First-principles data

compound	space group	system	functional	remark	result	experiment
AgW3	P2/m	-	PET-OMAD-S (machine-learned potential)	without LO-TO splitting	maximum zone-center phonon frequency (no LO-TO splitting) 211 cm^-1	-
CuPt-ordered InGaP2	R3m	at 1 GPa	HSE06@PBE	-	calculated band-gap energy 1.53 eV	Ga0.5In0.5P (CuPt-ordered, R3m) at ambient pressure: band gap = 1.85 eV (298 K, ordered alloy, smallest gap observed)
Ge2SbScSe5	P3m1	-	LDA	doubtful	electron effective mass m* 0.55 m_e	-
HfO6PbSrTi	F-43m	-	PBE	doubtful	hole eff. mass (directional harmonic avg.) 1.490 m_e	-
MgZn4O5	C2/m	-	r2SCAN+D4	-	average electronic part of the relative permittivity 4.343; directionally averaged long-wavelength refractive index 2.084	-
MoO7Sr3Ti	I4mm	-	PET-OMat-S (machine-learned potential)	-	softest optical mode frequency at q = 0 (negative if unstable) -48.85 cm^-1	-
Hf3O8Zr	I-42m	-	HSE06@PBE	-	calculated band-gap energy 6.38 eV	-
AsCuILu	P3m1	-	PBEsol	-	atomic volume 26.0 Å3/atom	-
Al4CoCuNi2	Pmmm	+1.5% uniaxial deformation along [001]	PBEsol	-	lattice parameter a 2.846 Å; lattice constant b 5.708 Å; c 5.870 Å; calculated density 6.056 g/cm³; ⟨d_NN⟩ 2.476 Å; minimum first-shell coordination distance d_min of Co 2.476 Å	-
rock-salt CaS	Fm-3m	-	MS2	-	calculated min. direct gap 3.691 eV	smallest direct gap = 5.34 eV (NaCl structure, 2 K, at X)
AlGaO3	R3c	ε_biax = +1.2% in the (0001) plane	LDA	-	static relative permittivity 12.4	-
H8MgP2	P-3m1	-	rev-vdW-DF2	-	atomic volume 10.1 Å3/atom	-